Computed values

VCu₂NaSe₄ in P-42m was studied in SCAN (remark: doubtful), where its conduction-band effective mass equals 2.71 mₑ.
Within PET-OMAD-S (machine-learned potential), VLiSe₂ in R3m is found to have a lowest zone-centre optic mode frequency (negative when imaginary) of 153.1 cm^-1.
Within PBEsol, Co₂Au₉Mn in P4/mmm is found to have a cell volume per atom of 15.9 Å³/atom.
Within rVV10, C₂H₉N₄O₄As in Cc is found to have a cell volume per atom of 9.3 Å³/atom.
InZnY in P-62m was studied in PET-MAD-S 1.6 (machine-learned potential), where its cell volume per atom equals 22.5 Å³/atom.
Within vdW-DF-cx, Bi₂OS₂ in P4/nmm (at 2 GPa) is found to have a conduction-band effective mass of 0.22 mₑ.
Within evGW@r2SCAN, PtCdLa₂O₆ in R-3 (+2.4% uniaxial strain along [1-100], other dimensions held) is found to have a calculated minimum vertical band gap of 3.978 eV.
Within HSE06, WSr₃O₆ in C2/m (+2% biaxial strain in the (010) plane) is found to have a cell volume per atom of 15.3 Å³/atom.
Al₄InRhSc in P4/mmm was studied in r²SCAN, where its enthalpy of formation equals -0.64 eV per atom.
Within r²SCAN, Al₄N₂AsSb in P-4m2 is found to have a density of 4.174 g/cm^3, a ⟨d_NN⟩ of 2.095 Å, a unit-cell parameter a of 3.515 Å, a unit cell dimension c of 10.71 Å and a mean distance d_avg of the 2 nearest atoms from the Al site of 1.960 Å.
rock-salt YTe was studied in rSCAN, where its calculated band gap equals 0.00 eV. Experiment gives it a band gap of 0 eV (a metal, no gap).
Within PBEsol, AlB₅N₆ in P3m1 (at 3 GPa) is found to have a cell volume per atom of 6.6 Å³/atom.
Within LAK, AlRuMg₂ in P6₃/mmc is found to have a density of states N(E) averaged over approximately E_F ± 0.2 eV of 0.477 states/eV per atom.
GaFeY in P4/nmm was studied in MS0 (remark: doubtful: a missing or small moment may come from starting with too little spin, or none), where its enthalpy of formation equals -0.35 eV per atom.
Within CHGNet 0.3.0 (machine-learned potential), Ga₄AgCu₃Pt₈ in Immm (at 5 GPa) is found to have a cell volume per atom of 14.3 Å³/atom.
Within GW (G0W0 from r2SCAN), C₁₈H₁₀S₄ in P-1 (at 4 GPa) is found to have a calculated band gap of 1.50 eV.